DFT results

Compound  Case  Method  Remark  Result
bare Ru(0001) slab  reaction [C8H17O3P]H* + RuO4 → [C8H17O3P]ORuO2(OH)* at a full inhibitor layer of octylphosphonic acid (bound by OctPO3H2 → PC8H18O3* + ½ H2; 5.7 per nm²), 1.57 nm² of surface per supercell  rev-vdW-DF2//r2SCAN+rVV10  not checked against measurements  apparent activation energy relative to the separated reactants 0.61 eV; activation energy from the adsorbed state 1.43 eV; reaction energy from the separated reactants to the adsorbed products -1.06 eV
bare Cu(111) slab  reaction Ru(chd)(CO)3 → Ru(CO)3* + chd* (Ru(chd)(CO)3 = tricarbonyl(1,3-cyclohexadiene)ruthenium) at a full inhibitor layer of aniline (bound by aniline → C6H6N* + ½ H2; 5.4 per nm²), 1.48 nm² of surface per supercell  r2SCAN+rVV10  not checked against measurements; a surface atom is drawn up, over an unknown barrier; from a constrained structure, not a true saddle  apparent activation energy relative to the separated reactants 3.05 eV; activation energy from the adsorbed state 3.51 eV; transition-state energy difference between the inhibited and uninhibited surfaces (inhibited − uninhibited, each at its best site) 4.13 eV
bare W(110)  reaction [C4H9S]* + W(CO)6 → [C4H9S]W(CO)5* + CO at a full inhibitor layer of butanethiol (bound by BuSH → C4H9S* + ½ H2; 6.1 per nm²), less one molecule per cell,, 1.48 nm² cell  r2SCAN+rVV10  not checked against measurements; the reference layer relaxed to a lower form; the top may be a constrained point on the way into the layer  apparent activation energy relative to the separated reactants 1.33 eV
clean, unfunctionalized surface of amorphous HfO₂  reaction Ru(tmm)(CO)3 → RuC7H6O3* (in which its C bonds to the surface's O; Ru(tmm)(CO)3 = tricarbonyl(trimethylenemethane)ruthenium), 1.19 nm² of surface per supercell  rev-vdW-DF2//r2SCAN+rVV10  r2SCAN+rVV10 missed its lab check on barriers; one patch of a glass that a learned potential made  apparent activation energy relative to the separated reactants -0.61 eV
amorphous SiO₂ surface with an OH density of 4.1 nm⁻²  reaction O-H* + Ru(tmm)(CO)3 → O-Ru(CO)3(tmm·H)* (Ru(tmm)(CO)3 = tricarbonyl(trimethylenemethane)ruthenium) at a full inhibitor layer of phenylphosphonic acid (bound by PhPO3H2 + OH* → PC6H6O3* + H2O; 3.4 per nm²), less one molecule per cell,, 1.45 nm² of surface per supercell  optB88-vdW//r2SCAN+rVV10  not checked against measurements; one patch of a glass that a learned potential made; the slab has a lower form  apparent activation energy relative to the separated reactants 0.52 eV; activation energy from the adsorbed state 1.56 eV; transition-state energy difference between the inhibited and uninhibited surfaces (inhibited − uninhibited, each at its best site) 0.62 eV; reaction energy from the separated reactants to the adsorbed products -0.17 eV
pristine TiN(100)  reaction [C2H3O2]* + RuCpEt(CO)2 → [C2H3O2]Ru(C5H5)Et(CO)* + CO (RuCpEt(CO)2 = dicarbonyl(cyclopentadienyl)(ethyl)ruthenium) at a full inhibitor layer of acetic acid (bound by AcOH → C2H3O2* + ½ H2; 5.6 per nm²), 1.78 nm² of surface per supercell  rev-vdW-DF2//r2SCAN+rVV10  not checked against measurements; from a constrained structure, not a true saddle  apparent activation energy relative to the separated reactants 4.97 eV; activation energy from the adsorbed state 5.34 eV